Ni₄B₃ (No. 62), ε_biax = +1.6% in the (010) plane, all other strains zero; GGA-PBEsol; calculated band gap: 0.00 eV
Fe₄P (No. 221); GGA-PBEsol; N(E) within ~0.2 eV of EF: 1.136 states/eV per atom; DOS spin polarization near EF: -56.75 %; largest atomic spin magnetic moment: 3.225 μB
Ba₂FeI₆ (No. 225); GGA-PBE; magnetic moment: 0.44 μB per atom
GdRu₂B₂ (No. 70); PBE+U; unit-cell edge length a: 6.596 Å; cell length b: 9.006 Å; c-axis length: 9.830 Å